First-principles data

Calculations on Ni4Zn4As4H (space group Cm) with r²SCAN yield a total magnetic moment per atom of 0.00 μ_B/atom.
With r²SCAN, we obtain for Ca2MoTeO8 (space group P2) a total magnetic moment per atom of 0.00 μ_B/atom.
With r²SCAN, we obtain for CsKNaBP2 (space group P4/nmm) a total magnetic moment per atom of 0.00 μ_B/atom.
With r²SCAN, we obtain for RuBe2H6 (space group C2/m) a total magnetic moment per atom of 0.00 μ_B/atom.
Calculations on Zn8(NH2)3(OH)2F11 (space group P1) with HSE yield a total magnetic moment per atom of 0.00 μ_B/atom.
With r²SCAN, we obtain for LaNi3In2 (space group P6/mmm) a total magnetic moment per atom of 0.00 μ_B/atom.
Calculations on Nb2VS4 (space group Pnnm) with r²SCAN yield a total magnetic moment per atom of 0.00 μ_B/atom.
With HSE, we obtain for HgZn6O7 (space group P63) a total magnetic moment per atom of 0.00 μ_B/atom.